DFT results

| crystal | symmetry | case | functional | remark | result |
|---|---|---|---|---|---|
| PdPtSi | P4/nmm | 1/1 superlattice | PET-OMat-S (machine-learned potential) | - | Hill-averaged shear modulus G_H 43.98 GPa; VRH-averaged elastic modulus E 121.6 GPa; Voigt-Reuss-Hill Poisson ratio ν_VRH 0.382; polycrystalline longitudinal sound velocity 4.462 km s⁻¹; polycrystalline shear wave velocity 1.947 km s⁻¹; Θ_D (elastic) 261.3 K |
| Zn2HfSnO6 | R3 | 2 + 2 superlattice | MS-B86bl | doubtful: it includes the strain energy of another functional's geometry | formation enthalpy -1.95 eV per atom |
| BaSrMg4Cu2In2 | P4mm | 1/1 superlattice | r²SCAN | doubtful: it includes the strain energy of another functional's geometry | formation enthalpy -0.18 eV per atom |
| TaNb2In | P2/c | 2/2 superlattice | GGA-PBEsol | - | formation enthalpy 0.20 eV per atom |
| MgZrCo4 | F-43m | - | GGA-PBEsol | - | cell volume per atom 12.8 Å^3/atom |
| RhBiS | P2_13 | - | GGA-PBEsol | - | calculated electronic band gap 0.40 eV |
| ScInN2 | P-4m2 | 1 + 1 superlattice | SevenNet-0 (machine-learned potential) | - | formation enthalpy -0.83 eV per atom |
| NbCuNi | Pma2 | 2/2 superlattice | SevenNet-l3i5 (machine-learned potential) | - | cell volume per atom 13.5 Å^3/atom |